Computed values

ordered W$_{0.5}$Mo$_{0.5}$S$_{2}$, vanadium at the Mo position in a sheet, in-plane strain ε$_{xx}$ = ε$_{yy}$ = +2%, 16.7% V / GGA-PBE (remark: doubtful: the k-mesh, or the interpolation on it, may be too coarse) / net μ$_{spin}$ per cell: 0.500 Bohr magnetons / max. atomic spin moment m$_{s}$: 0.217 Bohr magnetons
WMoSeTe$_{3}$ (Cm), neutral vacancy on the Te sublattice (site 6 of 6), 24 atoms/cell / rev-vdW-DF2 (remark: doubtful) / net μ$_{spin}$ per cell: 0.170 Bohr magnetons / max. atomic spin moment m$_{s}$: 0.059 Bohr magnetons
GeSiN$_{2}$O (P2$_{1}$), neutral vacancy on the N sublattice (next to 1 Ge and 2 Si), 30 atoms/cell / GGA-PBE / net μ$_{spin}$ per cell: 1 Bohr magnetons / max. atomic spin moment m$_{s}$: 0.359 Bohr magnetons
Bi$_{2}$Sb$_{2}$Se$_{3}$Te$_{3}$, I at the Te position (site 2 of 3) in a sheet, 1 out of 6 / GGA-PBEsol (remark: doubtful) / net μ$_{spin}$ per cell: 0.258 Bohr magnetons / max. atomic spin moment m$_{s}$: 0.014 Bohr magnetons
NaCl-type CsCl, S at the Cl position, 1 out of 16 / DFT-LDA / net μ$_{spin}$ per cell: 1 Bohr magnetons / max. atomic spin moment m$_{s}$: 0.938 Bohr magnetons
CaCdMo$_{2}$O$_{8}$ (I$\bar{4}$), Nb at the Mo position (site 2 of 2), 1 out of 4 / PBEsol+U / net μ$_{spin}$ per cell: 1 Bohr magnetons / max. atomic spin moment m$_{s}$: 0.135 Bohr magnetons
Sn$_{2}$HfGeN$_{4}$ (Cm), Sb at the Ge position, 1 out of 4 / GGA-PBE (remark: doubtful) / net μ$_{spin}$ per cell: 0.996 Bohr magnetons
Ge$_{2}$SiN$_{4}$ (Cc), neutral vacancy on the N sublattice (site 2 of 4), 28 atoms/cell / DFT-LDA (remark: doubtful) / net μ$_{spin}$ per cell: 0.312 Bohr magnetons / max. atomic spin moment m$_{s}$: 0.068 Bohr magnetons